{"compound": "Al₂Sr₂Si₂P₅N", "space_group": "P1", "method": "DFT (r2SCAN)", "remark": "doubtful: the cell and its end members may not have kept one structure", "alloy formation enthalpy from the P21 parent compounds SrAlSiN₃ and SrAlSiP₃ [meV/atom]": 37.05}